1. LaGe3 (R-3m), (0001) surface: r2SCAN meta-GGA surface energy 0.49 J/m²